Formula, Symmetry, System, Method, Result
Nb2TaMo3, P2/m, -, r2SCAN, "density of states within about 0.2 eV of the Fermi level 0.647 states/eV per atom; Drude plasma energy (mean over directions) 7.422 eV; resistivity times mean free path, ρλ (mean over directions) 7.375 10⁻¹⁶ Ω m²"
MgTaAu2, P4/mmm, using the MgTaIr2 cell parameters, LAK, density of states within about 0.2 eV of the Fermi level 0.511 states/eV per atom; mean Fermi velocity 7.129 10⁵ m/s
SrRhGa, P4/nmm, -, OFR2, density of states within about 0.2 eV of the Fermi level 0.294 states/eV per atom
HfTiSe2Te2, P3m1, biaxially strained by -2% in the (0001) plane, r2SCAN+rVV10, "density of states within about 0.2 eV of the Fermi level 0.290 states/eV per atom; energy relative to the unstrained cell 7.195 meV/atom; mean in-plane stress, positive in tension -2.157 GPa"